Within PET-OMAD-S (machine-learned potential), B2 TaMo is found to have a bulk modulus B of 215 GPa. LiCu₂Si [#225] was studied in DFT-PBEsol, where its bulk modulus B equals 118 GPa. Within PET-OMAD-S (machine-learned potential), InB₃P₄ [#121] is found to have a bulk modulus B of 129 GPa. AgPb [#123] was studied in DFT-PBEsol, where its bulk modulus B equals 67 GPa. SnSi3 [P-4m2] (+1.5% biaxial strain in the (001) plane) was studied in DFT-PBEsol, where its bulk modulus B equals 70 GPa. Within DFT-PBE, Au [#225] is found to have a bulk modulus B of 142 GPa. As measured, it has a bulk modulus of 180 GPa (fcc). Within DFT-PBEsol, ZrOs2 [P63/mmc] is found to have a bulk modulus B of 289 GPa. Within PET-OMAD-S (machine-learned potential), GaAl₂Sb₂As [#119] is found to have a bulk modulus B of 54 GPa. zincblende GaN was studied in SevenNet-0 (machine-learned potential), where its bulk modulus B equals 183 GPa. In the lab, GaN (hexagonal, P63mc) shows a bulk modulus of 210 GPa (Voigt average of measured single-crystal stiffnesses). Within PET-OMAD-S+D3(BJ) (machine-learned potential), cubic BaCl₂ [#225] is found to have a bulk modulus B of 36 GPa. Measurements on BaCl2 (Pnma) find a bulk modulus of 47.2 GPa. GaAl2PSb2 [Cm] was studied in DFT-PBEsol, where its bulk modulus B equals 62 GPa. Cd₃MgS₄ [#115] was studied in DFT-PBEsol, where its bulk modulus B equals 61 GPa. Within DFT-PBEsol, SnSi2 [I41/amd] is found to have a bulk modulus B of 81 GPa. Within PET-OMAD-S (machine-learned potential), Mg₄SnSi [#123] is found to have a bulk modulus B of 46 GPa. Within DFT-PBEsol, AlAg [#123] is found to have a bulk modulus B of 104 GPa. In₂PAs [#166] was studied in MACE-MPA-0 (machine-learned potential), where its bulk modulus B equals 70 GPa.